Simulation summary

Crystal & Case & Functional & Remark & Change in atomic-sphere s occupancy Δn$_s$ (same atom, with the defect minus without) \\
\hline
amorphous InGaZnO4 & In atom (with a share of the trapped electrons; neighbours O at 2.19, 2.21, 2.27 and 2.40 Å; nearest metal Zn at 3.09 Å; 2.66 Å from the defect) at interstitial H (charge -1; as a hydroxyl; nearest metals Ga at 2.3 Å, Ga at 2.4 Å, Zn at 2.4 Å, In at 2.6 Å and Zn at 2.7 Å) & DFT-r2SCAN & a learned potential made the glass; it may ionize in a larger cell; metals trap two of the electrons, and in HSE06 such forms are almost never as stable as charge +1; includes a lasting rearrangement of the glass & 0.18 \\